{"formula": "Ge(111), with one H on each top Ge atom", "case": "etch step (*Ge)SiI3 + I(g) → *Ge• + SiI4(g) (I• breaking the last Si-Ge back bond, from the Si side), 1.25 nm² cell", "xc": "rev-vdW-DF2//r2SCAN+rVV10", "remark": "r2SCAN+rVV10 missed its lab check on barriers; a barrierless path may exist; its electronic state is in doubt; semilocal DFT tends to lower or remove radicals' barriers", "reverse activation energy from the adsorbed products [eV]": 1.02}
{"formula": "single Si atom on suspended graphene containing a 21.8° pentagon-heptagon tilt grain boundary", "xc": "r2SCAN+rVV10", "remark": "barely checked against measurements; a lower site may be missing", "adsorption energy at the most favorable site (isolated-atom reference, positive if exothermic) [eV]": 1.59, "ΔE_trap at the deepest site (relative to a pristine-sheet adatom, negative if trapped) [eV]": -1.02}
{"formula": "monolayer SnSiTe2 in the SnS structure, Si and Te on top, Sn and Te at the bottom", "case": "nonpolar reference, fully relaxed", "xc": "r2SCAN+rVV10", "remark": "not checked against measurements", "ΔE vs. the polar structure [meV per 4-atom cell]": 126.46}
{"formula": "product complex of the gas-phase protolysis W((CH3)3CN)2(N(CH3)2)2 + N2H4 → W((CH3)3CN)2(N(CH3)2)(NH2NH) + HN(CH3)2", "case": "calculated as a singlet", "xc": "ωB97X-D3(BJ)", "entropy with respect to the infinitely separated reactants (298 K, 1 bar) [J/(mol K)]": -201.5, "overall charge on the first reactant's atoms by Hirshfeld (stockholder) partitioning [e]": 0.05}
{"formula": "baddeleyite-type HfO2", "case": "Sn-N pair (Sn(Hf)–N(i)), charge +2, spin 1/2, about C1 symmetry, nucleus: Hf with 7 O at 2.02 to 2.24 Å and 1 N at 2.60 Å, 2.6 Å from the atom with the most spin", "xc": "HSE06", "remark": "the isotropic part lacks core polarization", "¹⁷⁷Hf HFC principal value Aii (lowest in magnitude) [MHz]": 7.97, "intermediate-magnitude principal value of the ¹⁷⁷Hf hyperfine tensor [MHz]": 8.92, "largest-magnitude principal value of the ¹⁷⁷Hf hyperfine tensor [MHz]": 10.7}
{"formula": "amorphous oxide of In and Ga in the atomic ratio 1:5", "case": "In atom (bonded to 5 O and 1 H; to 6 O without the defect; 2.07 Å from the defect) at an O vacancy holding one H (charge +1; as H on metal; the missing O was bonded to 1 In and 2 Ga; nearest metals Ga at 1.6 Å, In at 2.3 Å, Ga at 2.7 Å, Ga at 2.9 Å and Ga at 3.2 Å)", "xc": "r2SCAN", "remark": "such values missed their lab check, which had only other elements; a learned potential made the glass; includes a lasting rearrangement of the glass", "¹¹⁵In C_Q [MHz]": 84, "quadrupolar asymmetry parameter ηQ": 0.89}
{"formula": "(0001)-oriented β-Si3N4 covered by NH2 and NH species at respective areal densities of 6.0 and 6.0 per nm²", "case": "etch step (*N)2(*NH)SiBr + HF(g) + H2O(g) → (*N)2(*NH)SiF + HBr(g) + H2O(g) (HF replacing Br, with H2O as the proton's relay), A_cell = 1.50 nm²", "xc": "HSE06-D3(BJ)//r2SCAN+rVV10 with a CCSD(T) cluster correction", "remark": "r2SCAN+rVV10 missed its lab check on barriers; a higher saddle may lie on the way; a proton is already shared or passed in the adsorbed state; the saddle covers only part of the step", "activation barrier relative to the adsorbed reactants [eV]": 1.92}
{"formula": "rutile TiO2 with 1 Nd for Ti and 1 Ta for Ti in 16 formula units", "case": "lowest arrangement found, stress-free, space group Cm, the ideal rutile cell's axes a ≤ b, single domain at 0 K and fixed strain", "xc": "r2SCAN+rVV10 with PBEsol's Born charges and ε∞", "remark": "this method missed its lab check; the rutile cell is partly reconstructed; the rutile cell can't hold a distortion that may lower it; the cell is polar, so this may be a frozen ferroelectric's response; undoped rutile TiO2 comes out much too soft", "average static permittivity ⟨εs⟩": 209, "εa(0)": 208, "static permittivity εb": 208, "static permittivity εc": 212}
{"formula": "Si2N2O", "sg": "Cmc21", "case": "C on N's site next to C on N's site, in its lowest form at each charge", "xc": "DD-r2SCAN", "remark": "not checked against measurements", "V_rel (q = +2, EF = VBM) [Å3]": 3.4, "relaxation volume in charge state +2 with the Fermi level at the conduction band minimum [Å3]": 23.7, "linear strain dependence of the formation energy under in-plane biaxial tension on (001), defect charge +2, Fermi level pinned at the valence band edge [meV/%]": 122, "formation energy strain slope, uniaxial tension ∥ [100], q = +2, EF − E_VBM = 0 [meV/%]": -26}
{"formula": "a-InGaZnO (In:Ga:Zn = 10:1:1)", "case": "In atom (bonded to 6 O; to 5 O without the defect; 2.68 Å from the defect) at interstitial H (charge -1; as a hydroxyl; nearest metals In at 2.7 Å, In at 2.8 Å, In at 2.8 Å, In at 3.0 Å and In at 3.0 Å)", "xc": "r2SCAN", "remark": "not checked against measurements; a learned potential made the glass; metals trap two of the electrons, and in HSE06 such forms are almost never as stable as charge +1; includes a lasting rearrangement of the glass; without the cell's charged background, about 0.2 eV higher per unit of positive charge; with the core hole its sign may differ", "ΔEB(In 1s, initial state) with respect to the pristine-film In average [eV]": -0.32, "In 1s binding energy shift in the initial-state approximation, relative to the same atom without the defect [eV]": -0.30}
{"formula": "the reaction Ru(tmm)(CO)3* → Ru(CO)3* + tmm* on Al-terminated RuAl(100) precovered with 6.2 CH3 per nm²", "case": "1.61 nm² cell, tmm: trimethylenemethane", "xc": "harmonic transition-state theory on RPBE//rev-vdW-DF2", "remark": "a lower path may have been missed; DFT didn't follow the whole path; the saddle is mainly another motion than the bond's breaking; may be too fast, as any rise to the separated fragments isn't counted; the reactant is unbound in this method, so this means little", "log10(k1/s⁻¹), forward step, T = 200 °C": -22.9, "log10(k1/s⁻¹), forward step, T = 300 °C": -17.0, "log10(k1/s⁻¹), forward step, T = 400 °C": -12.8}
{"formula": "gaseous ZnMeBr", "case": "name: bromo(methyl)zinc", "xc": "binary-encounter-Bethe (BEB) theory on G0W0 levels//ωB97X-D3(BJ)", "remark": "not checked against measurements", "electron energy at the ionization cross section maximum [eV]": 71}
{"formula": "Zn-doped BAs (F-43m, 6.25% of B sites substituted, 2.3×10²¹ cm⁻³)", "case": "neutral dopants in a periodic supercell, undoped r2SCAN lattice parameters, without SOC", "xc": "LAK on r2SCAN geometries", "remark": "the same calculation in HSE06 missed its lab check", "conductivity effective mass of the undoped host with the same number of holes in the rigid-band model [m_0]": 0.388, "ħω_p (unscreened, undoped host in the RBA, equal hole density) [eV]": 2.85}
{"formula": "Hf0.5Zr0.5O2, tetragonal, S.G. P42/nmc, cation sites 3.12% Sc and 3.12% P", "case": "zero external stress, random alloy modelled by one Hf15Zr15ScPO64 SQS", "xc": "HSE06 on r2SCAN+rVV10 geometries", "remark": "not checked against measurements", "theoretical energy band gap (counting any defect levels) [eV]": 5.88}
{"formula": "Cu on Si's site near the interface of pseudomorphic Si0.75Ge0.25 on Si(001)", "case": "2.0 Å inside the Si0.75Ge0.25 layer from interface no. 1, 4-fold Si coordination", "xc": "HSE06", "remark": "one site in one model", "vertical charge transition level above the Si0.75Ge0.25 VBM (charge -1 → -2) [eV]": 0.82, "lattice relaxation energy following the vertical -1 → -2 transition [eV]": 0.09, "vertical charge transition level above the Si0.75Ge0.25 VBM (charge -2 → -1) [eV]": 0.63, "lattice relaxation energy following the vertical -2 → -1 transition [eV]": 0.09, "ΔQ (-1/-2) [amu^½ Å]": 1.5}
{"formula": "TaC", "sg": "#225", "case": "diffusion of interstitial P, at the energy minimum P displaces one C atom and sits on its lattice site", "xc": "RPBE + harmonic transition-state theory on rescaled r2SCAN geometries and vibrations", "remark": "not checked against measurements; the small cell strains the interstitial, raising its energy; the small cell strains the saddle, raising its energy; most of the impurity would be trapped at vacancies, so a measured diffusivity would be lower; reaching this path from the most stable site may cost more", "log10 of the diffusion coefficient in m²/s at 100 °C": -43.3, "log10 of the diffusion coefficient in m²/s at 400 °C": -27.4, "log10 of the diffusion coefficient in m²/s at 800 °C": -20.0, "effective activation energy of diffusivity, −kB d(ln D)/d(1/T), at 400 °C [eV]": 2.64, "log₁₀[D₀/(m² s⁻¹)] at 400 °C": -7.6}